Computed values

According to PBEsol on HSE06 geometries, the N_{O}-N_{O} complex in m-ZrO2 (charge +2, spin 1, on the O site with 3 Zr at a mean 2.09 Å and the O site with 3 Zr at a mean 2.09 Å, about C1 symmetry, nucleus: O with 3 Zr at 2.04 to 2.14 Å, 3.29 Å from the atom with the most spin) (remark: the ground state is unsure) has an isotropic ¹⁷O hyperfine coupling a of -3.11 MHz, an axial ¹⁷O hyperfine coupling b (A∥ = a + 2b) of -2.27 MHz, a quadrupole coupling eQVzz/h of ¹⁷O of -0.46 MHz and a net spin on the atom (in its Voronoi cell) of 0.028 electrons.

At the DFT (r2SCAN) level, a Ga atom (bonded to 4 O; 3.28 Å from the defect) at an O vacancy with one H 2.2 Å away (charge -1; as H on metal; the missing O was bonded to 1 Ga and 2 Zn; the metals nearest to the vacant site are Zn at 1.6 Å, Ga at 1.7 Å, Zn at 1.7 Å, Zn at 2.7 Å and Zn at 3.3 Å) in InGaZnO4 in the amorphous state (remark: not checked against measurements; a learned potential made the glass; it may ionize in a larger cell; metals trap two of the electrons, and in HSE06 such forms are almost never as stable as charge +1; without the cell's charged background, about 0.2 eV higher per unit of positive charge; with the core hole its sign may differ) shows an initial-state Ga 1s binding-energy shift (relative to its element's mean in the defect-free film) of -0.22 eV and an initial-state Ga 1s binding-energy shift (relative to the same atom without the defect) of -0.04 eV.

At the RPBE-D3//r2SCAN+rVV10 level, ZrCl4 adsorption on GaN(0001) with Cl coverage of three quarters relative to the top Ga atoms (coverage 0.95 per nm², intact) (remark: not checked against measurements; the slab has an unscreened polarization field; a bond of the surface opens) shows an adsorption energy (negative if bound) of -0.12 eV.

According to hybrid DFT (HSE06), the F_{O}-V_{Sc} complex in cubic Sc2O3 (in its lowest form at each charge) (remark: not checked against measurements) has a change in formation energy at a hydrostatic volume change of -1.5% (charge -2, Fermi level at the valence band top) of 127 meV, a change in formation energy at a hydrostatic volume change of +1.5% (charge -2, Fermi level at the valence band top) of -140 meV, a change in formation energy at -2% biaxial strain in the (001) plane in the most favourable orientation (charge -2, Fermi level at the valence band top) of -34 meV, a change in formation energy at +2% biaxial strain in the (001) plane in the most favourable orientation (charge -2, Fermi level at the valence band top) of -480 meV, a change in formation energy at -1% strain under uniaxial stress along [110] in the most favourable orientation (charge -2, Fermi level at the valence band top) of -40 meV and a change in formation energy at +1% strain under uniaxial stress along [110] in the most favourable orientation (charge -2, Fermi level at the valence band top) of -109 meV.

At the PBEsol ΔSCF on r2SCAN+rVV10 geometries level, a surface Co atom (bonded to 7 Si, and to Hf of the adsorbate; 0.5 Å below the adsorbate-free surface's top heavy atom) beside intact adsorbed HfI4 on clean Si-Co-Si trilayer-terminated CoSi2(111) (coverage 0.91 per nm²) (remark: its lab check passed, but had no case like this; at best metastable, as a reacted form is lower) shows a core-level Co 2p3/2 binding-energy shift (relative to the substrate's own line) of 0.17 eV.

At the PBEsol on r2SCAN+rVV10 geometries level, a free-standing (001) film of 6 cation layers cut from polar orthorhombic (Pca21) Hf0.5Zr0.5O2 (polar axis c, Hf and Zr in alternate planes, 1×2 cell, with 2 × (OH⁻ added on the positive face and H⁺ added on the negative face), doped with 2 Dy for Hf and 1 O vacancy per 53 Å² cell, dopants in the outermost cation layer at the polarization's positive face) (remark: the same calculation in r2SCAN+rVV10 missed its lab check; includes a lasting rearrangement of the host; includes the doped film's leaving its phase with the dopants in the middle; includes a move of the O vacancy to the surface with the dopants in the middle) shows a segregation energy from the film's middle (negative if favorable) of 0.147 eV per Dy.

At the DD-r2SCAN level, the Zr_{Si}-V_{O} complex in α-quartz SiO2 (net spin 0 μB at charge 0 and 1 μB at charge -1) (remark: such values missed their lab check) shows a vertical emission energy if radiative (electron capture at charge 0) of 1.02 eV, a vertical photoionization energy (electron release from charge -1) of 3.27 eV, a vertical emission energy if radiative (hole capture at charge -1) of 7.31 eV and a vertical photoionization energy (hole release from charge 0) of 9.56 eV.

According to DFT (LDA), Li-Ti co-doped h-BN-like AlN (8.33% Li, 16.7% Ti of cation sites), constrained to be planar (stress-free, one quasi-random Al36Ti8Li4N48 cell) (remark: not checked against measurements) has an energy relative to the wurtzite phase of 30.6 meV per formula unit.